| formula | system | functional | remark | gain of s electrons in the atom's sphere (relative to the same atom without the defect) |
|---|---|---|---|---|
| low-density a-InGaZnO4 model with ρ = 5.24 g·cm⁻³ | Ga atom (with a share of the trapped electrons; neighbours O at 1.86, 1.89 and 1.95 Å; nearest metal Ga at 2.58 Å; 1.44 Å from the defect) at an O vacancy holding one H (charge -1; as H on metal; the missing O was bonded to 2 Ga and 1 Zn; nearest metals Ga at 1.4 Å, Ga at 1.4 Å, Zn at 1.9 Å, Ga at 3.8 Å and In at 3.8 Å) | r2SCAN | a learned potential made the glass; metals trap two of the electrons, and in HSE06 such forms are almost never as stable as charge +1 | 0.11 |